* Ag3F2 [P6_3/mcm, #193]: HSE calculated bandgap 0.00 eV
* Li2CaGe [F-43m]: r²SCAN ρ 2.61 g/cm^3, energy above the convex hull of competing phases 88 meV/atom, cohesive energy (E_coh) 2.71 eV atom⁻¹
* PaRbF6 [Cmme, #67]: r²SCAN+rVV10 ΔE_f -3.79 eV atom⁻¹
* BiRh2Sb [P2_1/m, #11]: r²SCAN ΔE_f -0.35 eV atom⁻¹
* CrLiH2 [P4/mmm, #123]: r²SCAN volume per atom 9.6 Å³ per atom
* RbLi4Br5 [I-4]: r²SCAN net spin moment 0.00 μB per atom
* Ba2AlOsO6 [Fm-3m]: r²SCAN ρ 7.88 g/cm^3, energy above the convex hull of competing phases 15 meV/atom, cohesive energy (E_coh) 5.83 eV atom⁻¹
* PdY2Si3 [P6/mmm, #191]: r²SCAN ρ 5.24 g/cm^3, energy above the convex hull of competing phases -83 meV/atom, cohesive energy (E_coh) 5.35 eV atom⁻¹, D(E_F) 0.35 per eV per atom